bare Mo(110) surface, reaction Mo(NMe2)4 → Mo(NMe2)3* + NMe2* (Mo(NMe2)4 = tetrakis(dimethylamido)molybdenum), simulation cell cross-section 1.12 nm² | r²SCAN+rVV10 (remark: other bonds change too) | dTS(Mo–N) of the bond cleaved in the reaction 2.77 Å | lower limit on the imaginary-mode wavenumber at the TS 51 cm-1
AlN(0001) with θ(NH2) = 0.75 and θ(NH3) = 0.25 per top-layer Al atom, reaction Mo(cht)(CO)3 → Mo(cht)(CO)2* + CO (Mo(cht)(CO)3 = tricarbonyl(cycloheptatriene)molybdenum), simulation cell cross-section 1.00 nm² | r²SCAN+rVV10 (remark: the polar slab has an unscreened field) | dTS(Mo–N) of the bond formed in the reaction 3.01 Å | dTS(Mo–C) of the bond cleaved in the reaction 2.76 Å | lower limit on the imaginary-mode wavenumber at the TS 97 cm-1 | ZPE correction to ETS (reference: separated reactants) -0.03 eV